Simulation summary

According to AM05, Cu$_6$SnGe (Pmm2) has a V/N of 13.0 Å³ per atom.
At the DFT-PBE level, Fe$_3$Co$_2$Ni (P4/mmm) shows a V/N of 11.5 Å³ per atom.
At the DFT-PBEsol level, BaSeS$_3$ (P2$_1$/m) shows a V/N of 25.9 Å³ per atom.
According to MACE-MPA-0 (machine-learned potential), Ge$_2$NPO (Cc) has a V/N of 17.1 Å³ per atom.